DFT results

Crystal & System & Theory & Remark & Result \\
\hline
amorphous In-Zn-O with In:Zn = 1:5 & Zn atom (bonded to 3 O and 1 H; to 4 O without the defect; 1.73 Å from the defect) at an O vacancy holding one H (charge +1; as H on metal; the missing O was bonded to 1 In and 3 Zn; nearest metals Zn at 2.1 Å, Zn at 2.2 Å, Zn at 2.4 Å, In at 2.4 Å and Zn at 3.1 Å) & LAK on r2SCAN geometries & such values missed their lab check; a learned potential made the glass & ⁶⁷Zn C_Q 14.3 MHz \\
amorphous In-Zn oxide (In:Zn = 1:2) & Zn atom (bonded to 5 O; 3.69 Å from the defect) at an O vacancy with one H 2.6 Å away (charge -1; as H on metal; the missing O was bonded to 2 In and 1 Zn; the metals nearest to the vacant site are Zn at 1.7 Å, In at 1.7 Å, In at 1.9 Å, In at 3.2 Å and Zn at 3.7 Å) & HSE06 on r2SCAN geometries & such values missed their lab check; a learned potential made the glass; metals trap two of the electrons, and in HSE06 such forms are almost never as stable as charge +1; the sign means little, as η is near 1 & ⁶⁷Zn C_Q 24.9 MHz \\
amorphous In-Zn-O with In:Zn = 1:1 & Zn atom (neighbours O at 1.92, 1.96 and 1.97 Å; H at 1.73 Å; nearest metal Zn at 2.86 Å; 1.73 Å from the defect) at interstitial H (charge -1; as H on metal; nearest metals Zn at 1.7 Å, In at 1.9 Å, Zn at 2.9 Å, Zn at 3.3 Å and Zn at 3.4 Å) & HSE06 on r2SCAN geometries & such values missed their lab check; a learned potential made the glass; usually not the lowest form at this charge; includes a lasting rearrangement of the glass & ⁶⁷Zn C_Q 14.1 MHz; electric-field-gradient (EFG) asymmetry η 0.86 \\
amorphous Ga-Zn oxide (Ga:Zn = 1:5) & Zn atom (bonded to 4 O; 2.14 Å from the defect) at an O vacancy (charge +2; the missing O was bonded to 1 Ga and 2 Zn; nearest metals Ga at 1.8 Å, Zn at 2.1 Å, Zn at 2.5 Å, Zn at 3.2 Å and Zn at 3.6 Å) & HSE06 on r2SCAN geometries & such values missed their lab check; a learned potential made the glass & ⁶⁷Zn C_Q 39.4 MHz \\
amorphous Ga-Zn-O with Ga:Zn = 1:2 & Zn atom (bonded to 4 O at 1.85 to 2.08 Å), defect-free, quenched sample 7 & LAK on r2SCAN geometries & such values missed their lab check; a learned potential made the glass & ⁶⁷Zn C_Q 30.0 MHz \\
amorphous Ga-Zn-O with Ga:Zn = 1:1 & Zn atom (bonded to 4 O; 3.65 Å from the defect) at interstitial H (charge -1; as a hydroxyl; nearest metals Ga at 2.5 Å, Ga at 2.6 Å, Zn at 2.6 Å, Zn at 2.9 Å and Zn at 3.4 Å) & HSE06 on r2SCAN geometries & such values missed their lab check; a learned potential made the glass; metals trap two of the electrons; includes a lasting rearrangement of the glass & ⁶⁷Zn C_Q -23.9 MHz \\
amorphous In-Zn-O with In:Zn = 1:3 & Zn atom (bonded to 4 O; 2.98 Å from the defect) at an O vacancy (charge 0; the missing O was bonded to 2 In and 2 Zn; nearest metals In at 1.5 Å, In at 2.0 Å, Zn at 2.5 Å, Zn at 2.9 Å and Zn at 3.0 Å) & r2SCAN & such values missed their lab check; a learned potential made the glass; includes a lasting rearrangement of the glass & ⁶⁷Zn C_Q 24.5 MHz; electric-field-gradient (EFG) asymmetry η 0.89 \\
amorphous phase of In-Ga-Zn-O with 1:3:6 cation stoichiometry & Zn atom (bonded to 4 O at 1.87 to 2.29 Å), defect-free, quenched sample 5 & LAK on r2SCAN geometries & such values missed their lab check; a learned potential made the glass & ⁶⁷Zn C_Q 36.8 MHz \\
a-InGaZnO$_4$ cooled at a rate of 3 × 10¹² K/s & Zn atom (bonded to 5 O; to 4 O without the defect; 3.92 Å from the defect) at an O vacancy holding one H (charge +1; as H on metal; the missing O was bonded to 1 In, 1 Ga and 1 Zn; nearest metals Zn at 1.8 Å, In at 2.0 Å, Ga at 2.5 Å, Ga at 3.3 Å and In at 3.7 Å) & LAK on r2SCAN geometries & such values missed their lab check; a learned potential made the glass; the sign means little, as η is near 1 & ⁶⁷Zn C_Q -6.4 MHz \\
amorphous phase of In-Ga-Zn-O with 2:1:3 cation stoichiometry & Zn atom (bonded to 4 O at 1.90 to 2.08 Å), defect-free, quenched sample 3 & LAK on r2SCAN geometries & such values missed their lab check; a learned potential made the glass; the sign means little, as η is near 1 & ⁶⁷Zn C_Q 17.7 MHz \\
amorphous In-Zn-O with In:Zn = 2:1 & Zn atom (bonded to 4 O; 2.73 Å from the defect) at an O vacancy (charge +2; the missing O was bonded to 2 In and 1 Zn; nearest metals Zn at 1.5 Å, In at 2.1 Å, Zn at 2.7 Å, In at 2.9 Å and Zn at 3.1 Å) & HSE06 on r2SCAN geometries & such values missed their lab check; a learned potential made the glass & ⁶⁷Zn C_Q -14.7 MHz \\
amorphous phase of In-Ga-Zn-O with 5:1:6 cation stoichiometry & Zn atom (neighbours O at 1.91, 1.95 and 2.00 Å; H at 1.71 Å; nearest metal Ga at 2.82 Å; 1.71 Å from the defect) at an O vacancy holding one H (charge -1; as H on metal; the missing O was bonded to 2 In and 2 Zn; nearest metals Zn at 1.8 Å, In at 1.9 Å, In at 1.9 Å, Zn at 2.5 Å and Zn at 3.1 Å) & LAK on r2SCAN geometries & such values missed their lab check; a learned potential made the glass; the structure isn't a minimum in HSE06; metals trap two of the electrons, and in HSE06 such forms are almost never as stable as charge +1; the sign means little, as η is near 1 & ⁶⁷Zn C_Q -21.0 MHz; electric-field-gradient (EFG) asymmetry η 0.87 \\